Computed values

Task: estimate the MACE-MPA-0 (machine-learned potential) result for ordered Mg0.5Zn0.5Al2O4 in F-43m.
Answer: shear modulus (Hill average) 98.85 GPa, Young's modulus (Hill average) 253.1 GPa, elastic constant C11 275.5 GPa, elastic constant C12 150.1 GPa and elastic constant C44 134.1 GPa

Q: What does LDA give for In2Ga4PSb4As in Pm?
A: The formation energy is -0.16 eV per atom.

Task: estimate the SevenNet-0 (machine-learned potential) result for MgLiSn in F-43m.
Answer: volume 22.2 Å³ per atom

Q: What does PBEsol give for an In substitutional on vanadium in MnV in Pm-3m (1 out of 16)?
A: The density of states within about 0.4 eV of the Fermi level is 0.566 states/eV per atom.